{"formula": "reaction MoBr4(g) + 2 H2O(g) → Mo(s) + O2(g) + 4 HBr(g)", "xc": "RPBE//rev-vdW-DF2", "remark": "this method missed its lab check, putting depositions too far uphill", "ZPE-uncorrected reaction energy (electronic energies only) [eV]": 5.76, "ΔG_rxn (200 °C, each gas at 1 bar) [eV]": 4.24, "ΔG_rxn (300 °C, each gas at 1 bar) [eV]": 4.01, "ΔG_rxn (400 °C, each gas at 1 bar) [eV]": 3.78}
{"formula": "isolated neutral F–Rb diatomic system", "case": "lowest state found, impact parameter b = 0, vs. E_cm", "xc": "scalar-relativistic CCSD(T)", "remark": "not checked against measurements", "apsis of the collision at 1 eV [Å]": 1.562, "apsis of the collision at 3 eV [Å]": 1.493, "apsis of the collision at 10 eV [Å]": 1.330, "apsis of the collision at 30 eV [Å]": 1.106, "apsis of the collision at 100 eV [Å]": 0.864, "apsis of the collision at 300 eV [Å]": 0.658}